With DFT-r2SCAN, we obtain for CsMg4SbBi2 in P4/mmm a calculated widest gap near the Fermi level of 1.230 eV and a calculated gap between filled and empty levels of 1.230 eV.
Calculations on Ti3Ta2Ru4Co in P4mm with DFT-PBEsol yield a bulk modulus of 240 GPa.
Calculations on substitutional Ge on the As site in Pt8Sc2As in P4/mmm (substituted fraction x = 1/4) with DFT-r2SCAN yield a substitution energy of -0.37 eV.
With DFT-HSE06, we obtain for the (110) surface of HfZrBi in I4mm (7.9 Å film) a calculated band gap of 0.00 eV.
Calculations on Y3NdS6 in P21/m with DFT-HSE06 yield a largest spin moment on one atom of 2.847 μB.
Calculations on Pt5InBi in P4/mmm with optB88-vdW yield a density of states within about 0.4 eV of the Fermi level of 0.407 states/eV per atom.
With DFT-r2SCAN, we obtain for Al4CuNiEu2 in Pm a magnetic moment of 1.79 μB per atom.
With r2SCAN+D3(BJ), we obtain for W3TaS6Se2 in P-6m2 a volume of 18.9 Å³ per atom.
With rev-vdW-DF2, we obtain for Ga12Pd11NiHf12 in P3 a density of states within about 0.4 eV of the Fermi level of 0.417 states/eV per atom.
Calculations on substitutional Ga on the Si site in Cu2MgSiS2Se2 in Fmm2 (substituted fraction x = 1/4) with DFT-HSE06 (remark: doubtful: it includes the strain energy of another functional's geometry) yield a substitution energy of 0.53 eV.
Calculations on substitutional In on the Cd site in CdAt2 in C2/m (substituted fraction x = 1/12) with DFT (LDA) yield a calculated widest gap near the Fermi level of 0.641 eV and a calculated gap between filled and empty levels of 0.000 eV.
Calculations on substitutional Rh on the Nb site (8-fold site) in Nb5Si3 in P63/mcm (substituted fraction x = 1/20) with DFT-PBEsol yield a substitution energy of 0.31 eV.